First-principles data

PET-MAD-S 1.6 (machine-learned potential) run on alpha-quartz SiO2 in P3121 finished: relative energy (rutile phase = 0) = -143.4 meV/atom
DFT (LDA) run on GeO₂ in No. 141 finished: relative energy (rutile phase = 0) = 92.31 meV/atom
DFT-PBEsol run on anatase-type SnO₂ finished: relative energy (rutile phase = 0) = 74.53 meV/atom